First-principles data

* Ga7P4As3 (space group R3): revPBE electron band mass 0.08 mₑ
* Ga2S3 (space group Cc), on the lattice of Ga2Se3: DFT (PBE) electron band mass 0.27 mₑ
* BaSrTi2O6 (space group Pm), -1.2% biaxial strain in the (001) plane: r2SCAN meta-GGA electron band mass 0.78 mₑ
* ScInN2 (space group P3m1), at 5 GPa: DFT (PBEsol) electron band mass 0.21 mₑ
* SnSc2Te4 (space group I-4m2): r2SCAN meta-GGA electron band mass 0.49 mₑ
* AlCl3 (space group C2/m), +2.4% biaxial strain in the (001) plane, other dimensions held: DFT-LDA electron band mass 0.48 mₑ
* Sc2GaAlO6 (space group P-6m2): DFT (PBEsol) electron band mass 0.54 mₑ
* beta-Ge3N4, +2.4% uniaxial strain along [1-100]: DFT (PBEsol) electron band mass 0.24 mₑ
* Li5SbO5 (space group C2/m), -1.5% uniaxial strain along [001]: DFT (PBEsol) electron band mass 0.54 mₑ
* ordered Ge0.5Si0.5O2 (space group P321), -2% biaxial strain in the (0001) plane: r2SCAN meta-GGA electron band mass 0.56 mₑ
* KAsSiO (space group R3m): r2SCAN meta-GGA electron band mass 0.40 mₑ
* GaNbO4 (space group P21/c): DFT (PBE) (remark: doubtful) electron band mass 1.21 mₑ
* ordered W0.5Mo0.5Te2, isolated sheet, +1.6% biaxial strain in its plane: DFT (PBE) electron band mass 0.39 mₑ
* Sc3GaO6 (space group R3), +3% biaxial strain in the (11-20) plane: DFT (PBEsol) electron band mass 1.64 mₑ
* ordered LiCl0.5I0.5 (space group Amm2), on the lattice of In2ClI: DFT-LDA electron band mass 0.38 mₑ
* H2ZnSO5 (space group P-1), -3.6% biaxial strain in the (100) plane: PBEsol+D3(BJ) (remark: doubtful: the differences between the cells may be largely numerical noise or rounding) electron band mass 0.47 mₑ